Computed values

KMnCl2F (space group P4/mmm) by r2SCAN+U shifted to the HSE06 gap -> energy at which direct absorption first reaches 1 per micrometre 5.94 eV, theoretical absorption threshold measured from the band-gap energy 0.46 eV, energy at which direct absorption first reaches 10 per micrometre 6.20 eV, α_dir(589 nm) 0.00 per μm, ideal PCE at 0.5 μm absorber thickness (direct transitions only) 0.0 %
C12H24N2O2 (space group P2_1/c) by r2SCAN+rVV10 shifted to the HSE06 gap -> energy at which direct absorption first reaches 1 per micrometre 6.75 eV, theoretical absorption threshold measured from the band-gap energy 0.45 eV, energy at which direct absorption first reaches 10 per micrometre 7.72 eV, α_dir(589 nm) 0.00 per μm, ideal PCE at 0.5 μm absorber thickness (direct transitions only) 0.0 %